Computed values

formula, system, method, remark, result
a-HfO2 with 6.7 F/nm², "reaction Ru(tmm)(CO)3 → Ru(tmm)(CO)2* + CO (Ru(tmm)(CO)3 = tricarbonyl(trimethylenemethane)ruthenium), 1.19 nm² cell", ωB97M-V//r²SCAN+rVV10, not checked against measurements; one patch of a glass that a learned potential made; the slab has a lower form, "reaction energy to the adsorbed products, relative to the separated reactants 0.50 eV; reaction energy to the fully separated products, referenced to the separated reactants 0.66 eV; desorption energy of the gaseous by-product 0.16 eV"
clean TiN (100) facet, "reaction [C6H5N]H* + AlHMe2 → [C6H5N]AlHMe* + CH4 (AlHMe2 = hydridodimethylaluminium) at a full inhibitor layer of aniline (bound by aniline → C6H6N* + ½ H2; 4.5 per nm²), 1.78 nm² cell", rev-vdW-DF2//r²SCAN+rVV10, not checked against measurements, "reaction energy to the adsorbed products, relative to the separated reactants -0.89 eV; reaction energy to the fully separated products, referenced to the separated reactants -1.10 eV"